DFT results

## Hf2ZnGa5 [Cmmm]
HSE results
remark: doubtful: the cell and its end members may not have kept one structure
energy of mixing from HfGa3 and HfZn3 in the I4/mmm structure: 24.08 meV/atom

## NaPS2 [No. 160]
LC-ωPBE results
theoretical smallest direct gap: 6.263 eV

## rutile VO2, uniaxial strain ε = -1% along [110]
PET-OMat-S (machine-learned potential) results
remark: doubtful: it relaxed to a cell whose proportions differ from the given one's by over 8%; without LO-TO splitting
top optical phonon: 779 cm⁻¹
experiment: unstrained VO2 (low-temperature phase, P21/c): highest zone-centre phonon = 710 cm⁻¹ (infrared-active, E perpendicular to a_m, infrared spectroscopy)

## Ga2Al4N5P [No. 156]
PET-OMat-S (machine-learned potential) results
shear modulus (Hill average): 87.39 GPa
Young's modulus (Hill average): 219.8 GPa
elastic constant C11: 259.4 GPa
elastic constant C12: 87.19 GPa
elastic constant C13: 89.77 GPa
elastic constant C33: 311.5 GPa

## pyrite-type GeN2
evGW@r²SCAN results
theoretical band gap: 4.09 eV

## ZnSiN2 [No. 160], +4.5% shear, axes [1-100] and [0001]
optB88-vdW results
energy relative to the unstrained cell: 4.882 meV/atom
shear stress: 3.198 GPa

## Sc2NbAlC [No. 123]
GGA-PBEsol results
elastic constant C33: 343.7 GPa
elastic constant C44: 83.67 GPa
Drude plasma energy (mean over directions): 3.807 eV
Drude plasma energy (in the basal plane): 3.559 eV
Drude plasma energy (along c): 4.260 eV
resistivity times mean free path, ρλ (mean over directions): 14.50 10⁻¹⁶ Ω m²

## Cd2Zn2SeTe3 [R3m]
Stillinger-Weber (force field) results
remark: without LO-TO splitting
top optical phonon: 273 cm⁻¹

## Ca2Rh3Ni [No. 166], uniaxial strain ε = +2% along [1-100]
r²SCAN results
theoretical band gap: 0.00 eV

## Sc2CF2 [No. 166]
vdW-DF2 results
remark: without LO-TO splitting
top optical phonon: 630 cm⁻¹

## Hg2InAlF4 [No. 1]
GGA-PBEsol results
lowest optical phonon at the zone centre (negative if imaginary): 13.95 cm⁻¹

## Li2MgThTe4 [No. 10]
HSE results
volume: 28.4 Å³ per atom

## TiAuZn2 [P4/mmm]
HSE results
bulk modulus: 120 GPa

## CuTi2As3 [No. 115]
r²SCAN results
density: 6.609 g/cm³
mean distance to the nearest neighbour: 2.574 Å
lattice constant a: 3.534 Å
lattice constant c: 7.727 Å
mean distance from the Ti site to its 9 nearest neighbours: 2.689 Å

## TiMoS2Te2 [No. 187]
HSE results
remark: doubtful: it includes the strain energy of another functional's geometry
energy of formation: -0.79 eV per atom

## ZnHg3Se4 [No. 38]
Stillinger-Weber (force field) results
volume: 28.9 Å³ per atom